| compound | system | functional | remark | electron affinity [eV] |
|---|---|---|---|---|
| GeBiSbS4 | sheet | SCAN+rVV10 | doubtful | 5.99 |
| Sn2GeSe6 | sheet | PBEsol+D3(BJ) | - | 5.39 |
| SnS2 | sheet | rev-vdW-DF2 | - | 5.72 |
| C3NH5Cl | sheet | r²SCAN | - | 2.48 |
| SnSSe | sheet | LDA+SOC | doubtful | 5.69 |
| ZrS2 | sheet | HSE06 | - | 4.98 |
| InSiTe3 | sheet, under an in-plane biaxial strain of -3% | TASK | - | 3.76 |
| CdGe5O6 | sheet | HSE06 | doubtful | 3.28 |
| AgAs2BiSe6 | sheet | LDA | doubtful | 5.24 |
| Sb4SSeTe4 | sheet, +2% uniaxial strain along the shortest lattice vector | revTPSS | doubtful | 4.25 |
| MoW3S7Se | sheet | SCAN | doubtful | 4.09 |
| PbI2 | sheet, under an in-plane biaxial strain of +0.5% | PBEsol | - | 3.92 |
| SnGeS3 | sheet | HSE06@PBE | - | 3.37 |
| BiOI | sheet, under an in-plane biaxial strain of +1.5% | rSCAN | - | 5.01 |
| Tl3Ga3Se4Te2 | sheet | PBEsol+D3(BJ) | doubtful | 4.40 |
| TiS2 | sheet, under an in-plane biaxial strain of +2% | r²SCAN | - | 5.73 |
| CdSn5O6 | sheet, +1.6% biaxial strain in its plane | LDA | doubtful | 3.50 |
| SnGeSb4Se8 | sheet | PBEsol | doubtful | 5.50 |
| ScSb3Se4Te2 | sheet, +3% in-plane uniaxial strain perpendicular to the shortest lattice vector | r²SCAN | doubtful | 4.79 |
| CdCl2 | sheet | BLYP | - | 4.35 |
| ordered GeSe0.5Te0.5 | sheet, -1.5% uniaxial strain along the shortest lattice vector | PBEsol | doubtful | 3.58 |
| GeBiGaTe4 | sheet | HSE06 | doubtful: this k-mesh is coarse for a metal | 4.68 |
| CuCl2 | sheet, -1.2% in-plane uniaxial strain perpendicular to the shortest lattice vector | HSE03 | doubtful: this k-mesh is coarse for a metal | 5.59 |
| ordered In0.75Ga0.25Te | sheet | HSE06@PBE | - | 3.79 |
| Sn3S4Se2 | sheet, under an in-plane biaxial strain of +0.75% | PBEsol+D3 | - | 5.16 |
| Ge2Bi2Se5 | sheet, under an in-plane biaxial strain of -0.5% | sX-LDA | - | 5.07 |
| Hf3TiS8 | sheet | HSE06 | - | 5.30 |
| TiSn2Se6 | sheet, +4% biaxial strain in its plane | BLYP | - | 5.59 |
| PuCl3 | sheet | LDA+U+SOC | - | 4.54 |
| ordered PbS0.5Se0.5 | sheet, under an in-plane biaxial strain of -0.8% | PBEsol | doubtful | 3.03 |
| ordered SnS0.5Se0.5 | sheet, under an in-plane biaxial strain of +0.75% | PBEsol | - | 3.41 |
| SnZnSe2 | sheet, +1.2% biaxial strain in its plane | PBEsol+D3(BJ) | doubtful | 4.06 |